Computed values

crystal, space group, theory, remark, formation energy [eV/atom]
WTa2, I4/mmm, WC, doubtful: it includes the strain energy of another functional's geometry, -0.07